{"formula": "NbTaLi₂O₆", "sg": "P4/mmm", "xc": "GGA-PBE", "D_calc [g/cm^3]": 5.141, "mean NN distance [Å]": 2.129, "cell length a [Å]": 3.958, "unit cell dimension c [Å]": 7.913, "average distance from the Li site to its 12 nearest neighbors [Å]": 2.799}
{"formula": "BiZnMgI", "sg": "P3m1", "xc": "GGA-PBEsol", "D_calc [g/cm^3]": 4.981, "mean NN distance [Å]": 2.744, "cell length a [Å]": 4.805, "unit cell dimension c [Å]": 7.095, "average distance from the Bi site to its 4 nearest neighbors [Å]": 2.732}
{"formula": "InB₅P₆", "sg": "Amm2", "xc": "PBE+D3(BJ)", "D_calc [g/cm^3]": 2.924, "mean NN distance [Å]": 1.895, "cell length a [Å]": 6.832, "lattice constant b [Å]": 3.290, "unit cell dimension c [Å]": 17.92, "average distance from the In site to its 3 nearest neighbors [Å]": 2.282}
{"formula": "CsLiS", "sg": "P63/mmc", "xc": "GGA-PBEsol", "D_calc [g/cm^3]": 3.527, "mean NN distance [Å]": 2.826, "cell length a [Å]": 4.258, "unit cell dimension c [Å]": 10.31, "average distance from the Cs site to its 12 nearest neighbors [Å]": 3.562}
{"formula": "ZrSiO4", "sg": "Pmn21", "xc": "r²SCAN", "D_calc [g/cm^3]": 4.933, "mean NN distance [Å]": 1.859, "cell length a [Å]": 3.005, "lattice constant b [Å]": 9.203, "unit cell dimension c [Å]": 4.463, "average distance from the Zr site to its 6 nearest neighbors [Å]": 2.073, "measured": "ZrSiO4 (zircon, I41/amd): density 4.7 g/cm³ (mineral)"}
{"formula": "LiInO", "sg": "P4̄2m", "xc": "GGA-PBE", "D_calc [g/cm^3]": 4.443, "mean NN distance [Å]": 2.020, "cell length a [Å]": 4.849, "unit cell dimension c [Å]": 8.758, "average distance from the Li site to its 2 nearest neighbors [Å]": 1.866}
{"formula": "CoTiTe₄", "sg": "P2/m", "xc": "GGA-PBEsol", "D_calc [g/cm^3]": 7.120, "mean NN distance [Å]": 2.597, "cell length a [Å]": 6.198, "lattice constant b [Å]": 3.701, "unit cell dimension c [Å]": 6.277, "∠(a, c) of the conventional cell [degrees]": 91.36}
{"formula": "In3GaN4", "sg": "P3m1", "xc": "GGA-PBE", "D_calc [g/cm^3]": 6.537, "mean NN distance [Å]": 2.095, "cell length a [Å]": 3.486, "unit cell dimension c [Å]": 11.35, "shortest Ga nearest-neighbor distance [Å]": 1.953}
{"formula": "chalcopyrite silver gallium selenide", "xc": "r²SCAN", "D_calc [g/cm^3]": 5.604, "mean NN distance [Å]": 2.480, "cell length a [Å]": 6.009, "unit cell dimension c [Å]": 11.01, "average distance from the Se site to its 4 nearest neighbors [Å]": 2.536, "measured": "density 5.71 g/cm³ (single crystal), a = 5.96 Å"}
{"formula": "YSc6GaN8", "sg": "Pm", "xc": "DFT-LDA", "D_calc [g/cm^3]": 5.022, "mean NN distance [Å]": 2.170, "cell length a [Å]": 6.291, "lattice constant b [Å]": 3.158, "unit cell dimension c [Å]": 8.995, "∠(a, c) of the conventional cell [degrees]": 90.36}
{"formula": "CdZr₄GeC₂", "sg": "P6̄m2", "xc": "GGA-PBE", "D_calc [g/cm^3]": 6.817, "mean NN distance [Å]": 2.486, "cell length a [Å]": 3.333, "unit cell dimension c [Å]": 14.53, "average distance from the Cd site to its 12 nearest neighbors [Å]": 3.270}
{"formula": "FeNiPBr", "sg": "P3m1", "xc": "GGA-PBEsol", "D_calc [g/cm^3]": 6.563, "mean NN distance [Å]": 2.320, "cell length a [Å]": 3.272, "unit cell dimension c [Å]": 6.149, "average distance from the P site to its 6 nearest neighbors [Å]": 2.239}
{"formula": "Sr2SnTiO6", "sg": "Pmm2", "xc": "GGA-PBEsol", "D_calc [g/cm^3]": 5.748, "mean NN distance [Å]": 2.097, "cell length a [Å]": 3.983, "lattice constant b [Å]": 7.929, "unit cell dimension c [Å]": 4.004, "average distance from the Sn site to its 6 nearest neighbors [Å]": 2.014}
{"formula": "HfOS", "sg": "F-43m", "xc": "GGA-PBE", "D_calc [g/cm^3]": 7.913, "mean NN distance [Å]": 2.490, "cell length a [Å]": 5.751, "average distance from the Hf site to its 8 nearest neighbors [Å]": 2.490}
{"formula": "Sr2TiMoTe6", "sg": "P-3m1", "xc": "GGA-PBEsol", "D_calc [g/cm^3]": 6.235, "mean NN distance [Å]": 2.905, "cell length a [Å]": 7.530, "unit cell dimension c [Å]": 5.882, "average distance from the Mo site to its 8 nearest neighbors [Å]": 2.795}
{"formula": "CrZrCaSrO₆", "sg": "Pmmm", "xc": "GGA-PBEsol", "D_calc [g/cm^3]": 4.964, "mean NN distance [Å]": 2.089, "cell length a [Å]": 3.991, "lattice constant b [Å]": 5.540, "unit cell dimension c [Å]": 5.551, "average distance from the Cr site to its 6 nearest neighbors [Å]": 1.914}
{"formula": "BiNaSeTe", "sg": "P3m1", "xc": "GGA-PBEsol", "D_calc [g/cm^3]": 5.164, "mean NN distance [Å]": 2.874, "cell length a [Å]": 5.059, "unit cell dimension c [Å]": 6.362, "average distance from the Bi site to its 4 nearest neighbors [Å]": 2.913}
{"formula": "lead scandium niobate (Pb₂ScNbO₆)", "sg": "P4/mmm", "xc": "r²SCAN", "D_calc [g/cm^3]": 7.982, "mean NN distance [Å]": 2.145, "cell length a [Å]": 4.062, "unit cell dimension c [Å]": 8.171, "average distance from the Pb site to its 12 nearest neighbors [Å]": 2.887}
{"formula": "GeZrO₃", "sg": "Pm3̄m", "xc": "GGA-PBEsol", "D_calc [g/cm^3]": 5.152, "mean NN distance [Å]": 2.213, "cell length a [Å]": 4.087, "average distance from the Ge site to its 12 nearest neighbors [Å]": 2.890}
{"formula": "B20 manganese monosilicide", "sg": "P2₁3", "case": "-1.5% biaxial strain in the (001) plane", "xc": "GGA-PBEsol", "D_calc [g/cm^3]": 6.306, "mean NN distance [Å]": 2.245, "minimum distance from Mn to its nearest neighbors [Å]": 2.245, "maximum distance from Mn to its first-shell neighbors [Å]": 2.753, "relative change in the (001) interplanar spacing [%]": 0.911, "measured": "unstrained MnSi (cubic, P213): density 5.9 g/cm³"}
{"formula": "Al₂CuCo", "sg": "P4mm", "xc": "GGA-PBE", "D_calc [g/cm^3]": 5.612, "mean NN distance [Å]": 2.474, "cell length a [Å]": 3.163, "unit cell dimension c [Å]": 5.219, "average distance from the Co site to its 10 nearest neighbors [Å]": 2.573}
{"formula": "Al₃InN₄", "sg": "Pm", "xc": "GGA-PBE", "D_calc [g/cm^3]": 4.405, "mean NN distance [Å]": 1.926, "cell length a [Å]": 5.233, "lattice constant b [Å]": 3.221, "unit cell dimension c [Å]": 5.631, "∠(a, c) of the conventional cell [degrees]": 90.31}
{"formula": "AgLi₂Sb", "sg": "Fm3̄m", "xc": "DFT-LDA", "D_calc [g/cm^3]": 6.260, "mean NN distance [Å]": 2.758, "cell length a [Å]": 6.369, "average distance from the Sb site to its 8 nearest neighbors [Å]": 2.758}
{"formula": "Cd₃Pd₃As₂", "sg": "Pm", "xc": "GGA-PBEsol", "D_calc [g/cm^3]": 9.175, "mean NN distance [Å]": 2.593, "cell length a [Å]": 5.734, "lattice constant b [Å]": 3.804, "unit cell dimension c [Å]": 7.111, "∠(a, c) of the conventional cell [degrees]": 109.8}